First-principles data

r2SCAN+D4 predicts that ZnGe15Si16S48 (P1) has a formation enthalpy of -0.56 eV atom⁻¹.
r2SCAN+rVV10 gives ordered Sn0.5Ge0.5S2 (I-4, No. 82) a magnetic moment per atom of 0.00 μB/atom.
HSE06 gives ScNb3(PO4)6 (R3, No. 146) a computed direct gap E_g^dir of 4.64 eV.
HSE06 with spin-orbit coupling where it matters, over all directions predicts that Zn2AlO2N (Cmc21) has an electron effective mass m* of 0.30 m0.
r2SCAN gives Hf15NbO32 (P1, No. 1) a mass per unit volume of 11.45 g/cm3, an energy relative to competing phases of 131 meV per atom and an atomization energy per atom of 7.62 eV atom⁻¹.
HSE06 gives Ag2ZnSiO4 (Pc, No. 7) a computed direct gap E_g^dir of 2.34 eV and a computed electronic band gap E_g with SOC included of 2.18 eV.
evGW0 predicts that ordered Ga0.75Al0.25P (I-42m, No. 121) has a computed band gap E_g of 2.53 eV.
r2SCAN predicts that LiNi4Ge2 (P42/mnm) has a cell volume per atom of 12.9 Å^3/atom.
r2SCAN predicts that rutile-type SiO2 has an acceptor ionisation energy in the hydrogen-like model of 261.1 meV, an effective Bohr radius of a hydrogenic acceptor of 2.8 angstrom, a hydrogenic donor ionization energy E_D of 72.3 meV, a donor Bohr radius of 9.4 angstrom and an effective static dielectric constant seen by a point charge of 10.5.
r2SCAN+rVV10 predicts that AgCd2GaTe2S2 (Fmm2) has a formation enthalpy of -0.52 eV atom⁻¹.
PBEsol gives BaPt (P6_3/mmc, No. 194) a shear modulus μ of 20 GPa and a Young's modulus of elasticity of 54 GPa.
r2SCAN+rVV10 predicts that ZnInAlS4 (I-4, No. 82) has a formation enthalpy of -1.01 eV atom⁻¹.
r2SCAN gives Gd2Os3B5 (C2, No. 5) a bulk modulus K of 177 GPa.
HSE06 predicts that kesterite Cu2ZnGeTe4 has a magnetic moment per atom of 0.00 μB/atom.
r2SCAN predicts that Ba2ZrO3 (Immm, No. 71) has a cell volume per atom of 19.2 Å^3/atom.
r2SCAN predicts that the (123) surface of NdNiRu (Imma) has an E_surf of 1.57 J m-2.